DFT results

low-density amorphous InGaZnO₄ (4.75 g/cm³), O atom (bonded to 1 In and 2 Ga; 3.37 Å from the defect) at an O vacancy (charge 0; the missing O was bonded to 3 In and 1 Ga; nearest metals In at 1.6 Å, In at 2.2 Å, In at 2.5 Å, Ga at 2.6 Å and Zn at 3.4 Å); HSE06 on r2SCAN geometries (remark: such values missed their lab check; a learned potential made the glass); ¹⁷O quadrupolar coupling constant C_Q 4.03 MHz